Sc3Ir2Co (space group P-3m1), Zr substituting for Sc (next to 1 Co and 7 Ir), 5.56% Zr by HSEsol (remark: doubtful: the average over energy may be far from the value at the Fermi level itself, and can even change the other way) → spin polarisation near the Fermi level 15.55 %
Pt (space group Fm-3m), Fe substituting for Pt, 1 in 27 by r2SCAN meta-GGA → spin polarisation near the Fermi level -9.37 %, largest spin moment on one atom 3.627 μB
rhombohedral Ba2Cu2Rh (space group R-3m), Fe atom occupying a Cu lattice site, sublattice concentration 1/14 by r2SCAN meta-GGA → spin polarisation near the Fermi level 1.16 %, largest spin moment on one atom 2.979 μB
Mo3Co2PtAl2 (space group Pm), neutral Mo-on-Pt antisite, 32-atom cell by r2SCAN meta-GGA → spin polarisation near the Fermi level -15.25 %, largest spin moment on one atom 1.970 μB
(0 0 1)-oriented tetragonal CoNi2 surface (space group I4_1/amd), d_slab = 5.2 Å by DFT (PBEsol) (remark: doubtful) → spin polarisation near the Fermi level -80.04 %
MnAu2Zn (space group Fm-3m), (110) surface, 4.4 Å film by DFT (PBEsol) (remark: doubtful) → spin polarisation near the Fermi level -28.85 %
rhombohedral CrO2Sn (space group R-3m), F atom occupying an O lattice site, sublattice concentration 1/14 by r2SCAN+rVV10 → spin polarisation near the Fermi level 7.21 %, net spin moment of the cell 20.77 μB, largest spin moment on one atom 2.635 μB
tetragonal Ca6O8V (space group I4/mmm) by WC → spin polarisation near the Fermi level 99.60 %, largest spin moment on one atom 0.949 μB
(1 0 0)-oriented orthorhombic Co5Ta surface (space group Cmmm), d_slab = 3.6 Å by HSE06 hybrid DFT (remark: doubtful) → spin polarisation near the Fermi level 33.63 %
(1 1 0)-oriented cubic CoIrScSn surface (space group F-43m), d_slab = 4.4 Å by r2SCAN meta-GGA → spin polarisation near the Fermi level -1.78 %, largest spin moment on one atom 1.457 μB
tetragonal PdSb2U (space group P4/nmm), neutral Pd vacancy, cell size N_atoms = 32 by r2SCAN meta-GGA → spin polarisation near the Fermi level 1.38 %, net spin moment of the cell 0.395 μB, largest spin moment on one atom 2.290 μB
trigonal ordered WVS3.5Se0.5 (space group P3m1), neutral vanadium vacancy (next to 6 S), cell size N_atoms = 36 by r2SCAN meta-GGA (remark: doubtful) → spin polarisation near the Fermi level -5.35 %, net spin moment of the cell 3.556 μB
ordered ReO3-type F6FeZr by r2SCAN meta-GGA → spin polarisation near the Fermi level -100 %, largest spin moment on one atom 3.656 μB
Co2Ni, thin (001)-oriented layer, slab thickness ca. 10 Å, Miller indices {100} in the underlying cubic lattice, Fe substitution at the outermost Co positions by DFT (PBEsol) (remark: doubtful) → spin polarisation near the Fermi level -75.94 %
(11-20)-oriented wurtzite MnTe surface, d_slab = 8.9 Å by DFT (PBEsol) (remark: not the ground state) → spin polarisation near the Fermi level -73.28 %, largest spin moment on one atom 4.330 μB
cubic O6PtRa2Sc (space group Fm-3m), Ir atom occupying a Pt lattice site, sublattice concentration 1/4 by DFT (PBEsol) (remark: doubtful) → spin polarisation near the Fermi level 4.86 %, net spin moment of the cell 3.022 μB